Computed values

Q: What does PBEsol give for the band of the rock of CH3 bonded to Si (the higher in wavenumber of 2 such; 2 modes per cell) at the reacting site after the step O-H* + SiMe3(NEt2) → O-SiMe2(NEt2)* + CH4 on α-cristobalite SiO2(101) slab bearing 4.9 single silanols (≡Si-OH) per square nanometer of surface (1.6 nm² per periodic cell) (remark: not checked against measurements; the product may have lower forms)?
A: The infrared intensity (per cell, field normal to the surface) is 26 km/mol.